Computed values

formula	space group	case	theory	remark	result
YRu2GeP	I4mm, tetragonal	-	PBEsol+DMFT	-	highest long-lived on-site d-electron moment in the paramagnetic (PM) phase 0.053 Bohr magnetons; largest unscreened (instantaneous) d-shell local moment 1.442 Bohr magnetons; quasiparticle mass enhancement 1/Z 1.071
Co5Cu	P2/m, monoclinic	+3% equibiaxial strain in (010)	TPSS	-	magnetic moment per atom 1.40 μB/atom
La6FeBi2	P-62m	-	vdW-DF2	-	D(E) averaged from about 0.2 eV below to about 0.2 eV above E_F 1.599 states/eV per atom; spin polarisation near the Fermi level -5.45 %; maximum atom-resolved spin moment 1.622 Bohr magnetons
NaLaTa2O6	Fm-3m, cubic	-	HSEsol	-	calculated bandgap energy 0.00 eV
Mo3Se4Te2	P3m1, trigonal	external pressure of 3 GPa	PBEsol+DMFT	-	highest long-lived on-site d-electron moment in the paramagnetic (PM) phase 0.043 Bohr magnetons; largest unscreened (instantaneous) d-shell local moment 1.760 Bohr magnetons
TiVMo2O6	R3, rhombohedral	ε_[0001] = +2%, uniaxial	r2SCAN meta-GGA	doubtful	magnetic moment per atom 0.30 μB/atom
Nb3VO8	Pmmm, orthorhombic	-	DFT-LDA	doubtful: it includes the strain energy of another functional's geometry	E_form -2.92 eV per atom
Y5NiSe4	I4/m, tetragonal	under biaxial strain of +2.4% in the (001) plane, other dimensions fixed	GGA-PBEsol	-	D(E) averaged from about 0.2 eV below to about 0.2 eV above E_F 0.715 states/eV per atom; strain-induced change in total energy 15.43 meV/atom; ⟨σ_∥⟩ (tension positive) 4.144 GPa
PbMg2Se2Te	Immm	+2.25% uniaxial strain along [001], other dimensions held	HSE06 hybrid DFT	-	calculated bandgap energy 1.01 eV
FeCo2Rh	Pnma, orthorhombic	-	r2SCAN meta-GGA	doubtful: it includes the strain energy of another functional's geometry	ΔE (vs. I-4m2 phase) 52.55 meV/atom
Ge5SnS5Te	P3m1, trigonal	-	DFT-LDA	doubtful: it includes the strain energy of another functional's geometry	E_form -0.24 eV per atom
Cs2FeF5	P4/mmm, tetragonal	-	PET-OMat-S (machine-learned potential)	-	V/N 23.0 Å³ per atom